Calculated properties

We ran r²SCAN+rVV10 on single Ti atom on freestanding monolayer 1H-WS2 with an O_S substitutional defect in the upper face (at the first-order saddle point of the penetration path) and found that its d_min(Ti–W) is 2.44 Å and its sheet distortion energy (E_dist) is 7.62 eV.